Calculated properties

A Si atom (bonded to 3 O at 1.62 to 1.64 Å and 1 Si at 2.52 Å; 1.4 Å from the defect's centre; 3.1 Å into the amorphous SiO2 from the interface) at an O vacancy (charge 0; 2.2 Å into the amorphous SiO2 from the interface) in a stack of SiO2 on (11-20) 4H-SiC was studied in r2SCAN ΔSCF on HSE06 geometries (remark: atoms' shifts narrowly missed their lab check; one small model of the interface; the frozen core made Si's shifts 12% too large in test molecules), where its core-level Si 2p binding-energy shift (relative to the same atom without the defect) equals -0.67 eV.

A Si atom (bonded to 3 Si at 2.30 to 2.33 Å; 2.6 Å from the defect's centre; 4.6 Å into the Si0.75Ge0.25 from the Si0.75Ge0.25/SiO2 interface at the channel's upper face) at C on Si's site with added H (charge -1; 3.0 Å into the Si0.75Ge0.25 from the Si0.75Ge0.25/SiO2 interface at the channel's upper face) in a stack of HfO2/SiO2 on Si0.75Ge0.25(001) strained to Si was studied in PBEsol ΔSCF on HSE06 geometries (remark: atoms' shifts narrowly missed their lab check; one small model of the interface; the alloy is an ordered stand-in; the frozen core made Si's shifts 12% too large in test molecules), where its core-level Si 2p binding-energy shift (relative to the same atom without the defect) equals -1.31 eV, its initial-state part of the Si 2p shift (relative to the same atom without the defect) equals -1.37 eV and its final-state (screening) part of the Si 2p shift (relative to the same atom without the defect) equals 0.06 eV.